{"compound": "wurtzite InN", "space_group": "P63mc", "system": "+2.25% shear strain between [11-20] and [0001]", "method": "DFT-PBEsol", "energy relative to the unstrained cell [meV/atom]": 1.157, "shear stress [GPa]": 1.060}
{"compound": "monoclinic NiP2", "space_group": "C2/c", "system": "+1.6% biaxial strain in the (100) plane", "method": "PW91", "energy relative to the unstrained cell [meV/atom]": 8.552, "mean in-plane stress, positive in tension [GPa]": 5.680}
{"compound": "orthorhombic TiNiSi", "space_group": "#62", "system": "under uniaxial strain of +1.5% in the [010] direction", "method": "MACE-MPA-0 (machine-learned potential)", "energy relative to the unstrained cell [meV/atom]": 1.277, "uniaxial stress, positive in tension [GPa]": 2.070}
{"compound": "orthorhombic BaTiO3", "system": "under biaxial strain of -1% in the (001) plane", "method": "DFT-PBE", "energy relative to the unstrained cell [meV/atom]": 2.597, "mean in-plane stress, positive in tension [GPa]": -3.216}
{"compound": "rhombohedral Bi8Te9", "space_group": "#166", "system": "under uniaxial strain of +1.5% in the [11-20] direction", "method": "PET-MAD-S 1.6+D3(BJ) (machine-learned potential)", "energy relative to the unstrained cell [meV/atom]": 0.820, "uniaxial stress, positive in tension [GPa]": 0.489}
{"compound": "rhombohedral In2Ga3PSb4", "space_group": "#160", "system": "-3% (10-10) biaxial strain, out-of-plane dimension fixed", "method": "PET-MAD-S 1.6 (machine-learned potential)", "energy relative to the unstrained cell [meV/atom]": 21.13, "mean in-plane stress, positive in tension [GPa]": -4.054}
{"compound": "monoclinic Ge7C", "space_group": "#12", "system": "under biaxial strain of +1.5% in the (001) plane", "method": "PET-OMAD-S (machine-learned potential)", "energy relative to the unstrained cell [meV/atom]": 4.389, "mean in-plane stress, positive in tension [GPa]": 2.383}
{"compound": "Fe", "space_group": "Im-3m", "system": "-0.8% biaxial strain in the (001) plane", "method": "EAM (force field)", "energy relative to the unstrained cell [meV/atom]": 1.007, "mean in-plane stress, positive in tension [GPa]": -1.731}
{"compound": "rutile SnO2", "space_group": "#136", "system": "[100]–[001] shear strain: +3.38%", "method": "PET-OMat-S (machine-learned potential)", "energy relative to the unstrained cell [meV/atom]": 3.807, "shear stress [GPa]": 2.857}
{"compound": "γ-TiCu", "space_group": "#129", "system": "+1.6% [100] uniaxial strain, lateral dimensions fixed", "method": "EAM (force field)", "energy relative to the unstrained cell [meV/atom]": 1.300, "uniaxial stress, positive in tension [GPa]": 1.726}
{"compound": "14H-SiC", "system": "under biaxial strain of -1.5% in the (10-10) plane", "method": "EDIP (force field)", "energy relative to the unstrained cell [meV/atom]": 7.290, "mean in-plane stress, positive in tension [GPa]": -7.630}
{"compound": "rhombohedral Ti5RuAlC3", "space_group": "#160", "system": "under uniaxial strain of +1% in the [0001] direction", "method": "MACE-MPA-0 (machine-learned potential)", "energy relative to the unstrained cell [meV/atom]": 0.975, "uniaxial stress, positive in tension [GPa]": 2.527}